Calculated properties

Compound	Symmetry	System	Functional	Remark	Result	experiment
α-Ga2O3	R-3c	temperature: 300, bands: hse06, carriers: electrons, doping: 19	AMSET (r2SCAN's bands fitted to HSE06's, with spin-orbit coupling)	-	n-type Seebeck coefficient S (10¹⁹ cm⁻³, 300 K, AMSET) -109 μV/K; maximum n-type power factor at 300 K (AMSET) 4.2 μW/(cm K²); maximum n-type power factor along the best axis at 300 K (AMSET) 4.2 μW/(cm K²); ratio of the maximum n-type power factor along the best axis to the worst-axis power factor at the same carrier concentration (AMSET, 300 K) 1.0; maximum figure of merit zT under electron doping at 300 K using an assumed lattice thermal conductivity 0.12	-
yttrium orthoaluminate (YAlO₃)	P6₃cm	(101̄0) facet	r2SCAN	-	surface energy per unit area 1.1 J/m^2	-
Ca3PbSe4	I4/mmm	-	r2SCAN+rVV10	-	bulk modulus K 54 GPa	-
aluminum nitride (AlN)	Pmn2₁	-	r2SCAN	-	formation energy from the elements -1.6 eV atom⁻¹	AlN (hexagonal, P63mc): formation enthalpy = -318.6 kJ/mol
Ti2Ta2O9	Cmcm	-	r2SCAN	-	bulk modulus K 138 GPa	-
La₃YSn₄O₁₄	R3̄m	temperature: 300	Boltzmann equation in r2SCAN	-	lattice thermal conductivity (κxx + κyy + κzz)/3 at 300 K (r2SCAN, BTE) 1.95 W m-1 K-1; r2SCAN phonon thermal conductivity κph in the direction of poorest heat conduction at 300 K 1.90 W m-1 K-1; r2SCAN Boltzmann-transport lattice thermal conductivity anisotropy (highest/lowest direction) at 300 K 1.02; mean relative phonon linewidth at 300 K (BTE, r2SCAN) 6.10 %; fraction of the phonon thermal conductivity carried by interband tunneling at 300 K (r2SCAN BTE) 27.00 %	-
Gd₂CoIrB₄	P2₁/m	temperature: 300	r2SCAN+rVV10	without scattering by spins	phonon thermal conductivity κph in the direction where it is highest, from the Boltzmann equation with r2SCAN at 300 K 19.50 W m-1 K-1; mean κ_lat at 300 K with no phonon–isotope scattering (r2SCAN phonon BTE) 18.22 W m-1 K-1; κ_lat along the a axis at 300 K from the phonon Boltzmann equation in r2SCAN 14.70 W m-1 K-1; b-axis κl at T = 300 K obtained by solving the BTE with the r²SCAN functional 19.50 W m-1 K-1; lattice contribution to the c-axis thermal conductivity at 300 K from Boltzmann transport theory at the r2SCAN level 17.36 W m-1 K-1	-
HgAl₂SiAs₄	I4̄2m	-	DD-RSH-CAM with spin-orbit coupling	-	computed DD-RSH-CAM direct–fundamental gap difference Eg,dir − Eg 0.00 eV	-
U₈VMo₂Tc (121)	Pmmm	-	r2SCAN+rVV10	-	surface energy per unit area 2.6 J/m^2	-
ordered Tl₂SiTe₂.₅Se₀.₅	P1̄	-	r2SCAN+rVV10	-	κ_lat along the a axis at 300 K from the phonon Boltzmann equation in r2SCAN 0.28 W m-1 K-1; b-axis κl at T = 300 K obtained by solving the BTE with the r²SCAN functional 0.20 W m-1 K-1; lattice contribution to the c-axis thermal conductivity at 300 K from Boltzmann transport theory at the r2SCAN level 0.23 W m-1 K-1; mean free path above which phonons carry half of the heat at 300 K (Boltzmann transport, r²SCAN) 12.3 nm; mean κ_lat at 300 K with no phonon–isotope scattering (r2SCAN phonon BTE) 0.24 W m-1 K-1; τ_4ph⁻¹/τ_tot⁻¹ for heat-carrying modes (r2SCAN-BTE, T = 300 K) 22.0 %	-
Zr₂Nb (112̄0)	P3̄m1	-	r2SCAN	-	vacuum work function 4.2 eV	-
TlTmTe2	R-3m	-	r2SCAN+rVV10	-	average volume per atom 33 Å^3/atom	-
LuMgAu2Sn2	P-4m2	-	r2SCAN	-	volumetric mass density 9.86 g/cm^3; ΔE vs. competing phases 26 meV atom⁻¹; atomisation energy per atom 3.86 eV atom⁻¹; DOS(EF) 0.33 per eV per atom	-
magnesium cyanamide (MgCN₂)	R3̄m	-	DD-r2SCANH	-	computed electronic band gap 6.6 eV	-
Zr₄Mo	P1̄	-	r2SCAN	-	width of the photon-energy range with indefinite permittivity 0.00 eV; CIE 1976 a,b chroma 3; CIELAB L* 79; a* (CIE 1976 L*a*b*) 3; b* component in CIE L*a*b* color space 1; plasma energy (minimum over polarisation directions) 2.91 eV	-
In₄Te₂S	Pnnm	-	HSE06	-	computed minimum direct energy gap 0.17 eV	-